First-principles data

r²SCAN gives L12 TaRh3 (shear strain of +2.25% between the [110] and [001] directions) a calculated energy band gap of 0.0 eV.

r²SCAN gives KNaTiF6 in P312 (+3% (10-10) biaxial strain) a lowest optical-branch frequency at the BZ center (negative for an imaginary mode) of 62.33 cm^-1, a mean electronic dielectric constant ε_∞ of 1.935 and an orientationally averaged refractive index in the long-wavelength limit of 1.391.